r²SCAN+rVV10 predicts that the band of the twist of CH2 bonded to C and N (mixed with the wag of CH2 bonded to C and N; the higher in wavenumber of 2 such; 2 modes per cell) at the reacting site after the step O-H* + Hf(NEtMe)4 → O-Hf(NEtMe)3* + HNEtMe on hydroxylated α-cristobalite SiO2(101) (single silanols, 4.9 OH/nm²) (cell area 1.6 nm²) (remark: not checked against measurements; the product may have lower forms) has an infrared intensity (per cell, field normal to the surface) of 7.8 km/mol.
rev-vdW-DF2 predicts that the band of the Si-H stretch of SiH bonded to Cl and two Ge (one mode per cell) at the reacting site before the step Cl* + H* → HCl(g) (with both atoms from the first of two neighbouring top atoms that aren't dimerised (SiH-Cl and SiH-H); each site atom also has an outer H) on otherwise H-covered Ge(001)-2×1, with its top layer of Si (2.6 nm² cell) (remark: not checked against measurements) has an infrared intensity (per cell, field normal to the surface) of 0.2 km/mol.
r²SCAN+rVV10 predicts that the band of the antisymmetric N-H stretch of weakly hydrogen-bonded NH2 bonded to Si (one mode per cell) at the reacting site before the step N-H* + SiH2I2 → N-SiH2I* + HI on β-Si3N4(0001) with 6.0 NH2/nm² and 6.0 NH/nm² (cell area 1.5 nm²) (remark: not checked against measurements) has an infrared intensity (per cell, field normal to the surface) of 3.7 km/mol.
PBEsol gives the band of the bend of SiH bonded to two Cl and Ge (the higher in wavenumber of 2 such; one mode per cell) at the reacting site after the step SiH2Cl2(g) → SiHCl2* + H* (at neighbouring atoms of two dimers in one row (bare Ge and bare Ge)) on bare silicon (001) surface with a 2×1 reconstruction (cell area 2.4 nm²) (remark: not checked against measurements; the product may have lower forms; rough, from few k-points) an infrared intensity (per cell, summed over both in-plane directions) of 64 km/mol.
PBEsol predicts that the band of the free N-H stretch of hydrogen-bonded NH2 bonded to Al (one mode per cell) at the reacting site after the step N-H* + HfCl4 → N-HfCl3* + HCl on AlN(10-10), with one NH2 on each top Al and one H on each top N (0.9 nm² cell) (remark: not checked against measurements; the product may have lower forms) has an infrared intensity (per cell, field normal to the surface) of 0.3 km/mol.
rev-vdW-DF2 gives the band of the O-H stretch of OH bonded to two Al (the lower in wavenumber of 2 such; one mode per cell) at the reacting site before the step O-H* + SiH3(NSi2H6) → O-SiH3* + disilazane on hydroxylated α-Al2O3(0001) slab bearing 15.3 bridging OH per square nanometer of surface (cell area 1.4 nm²) (remark: not checked against measurements) an infrared intensity (per cell, field normal to the surface) of 6.4 km/mol.
r²SCAN+rVV10 gives the band of the torsion of CH3 bonded to Si (2 modes per cell) at the reacting site after the step Si-H* + SiMe3(NMe2) → Si-SiMe3* + HNMe2 on H-passivated 4H-SiC(0001) with one H per top-layer Si atom (cell area 1.0 nm²) (remark: not checked against measurements; the product may have lower forms; less sure, as it couples to atoms that were held) an infrared intensity (per cell, field normal to the surface) of 0.2 km/mol.
PBEsol predicts that the band of the bend of OH bonded to two Hf (the 2nd highest in wavenumber of 5 such; 2 modes per cell) on amorphous HfO2 surface with 6.7 OH groups per nm² (cell area 1.2 nm²) (remark: not checked against measurements; one small patch, and a learned potential made the glass) has an infrared intensity (per cell, field normal to the surface) of 13 km/mol.
PBEsol gives the band of the symmetric Ti-O stretch of O bonded to three Ti (the highest in wavenumber of 3 such; one mode per cell) on TiN(111), with a full layer of O in the places of the next N (cell area 0.9 nm²) (remark: not checked against measurements; an idealized termination) an infrared intensity (per cell, field normal to the surface) of 120 km/mol.
PBEsol predicts that the band of the twist of CH2 bonded to C and three Ru (mixed with the wag of CH2 bonded to C and three Ru; one mode per cell) at the reacting site before the step Et* + H* → C2H6 (earlier: C2H6 dissociates at a bond to H) on Ru(0001) (clean) (cell area 1.0 nm²) (remark: not checked against measurements) has an infrared intensity (per cell, field normal to the surface) of 1.1 km/mol.